Calculated properties

AlGa<sub>3</sub>P<sub>3</sub>As (R3m) | SevenNet-0 (machine-learned potential) | volume 21.5 Å^3/atom
SiGe<sub>2</sub>N<sub>4</sub> (P2<sub>1</sub>/m) | PBEsol | volume 11.7 Å^3/atom